Zn4Br7Cl in Fmm2 by rVV10 → volume 28.2 Å^3/atom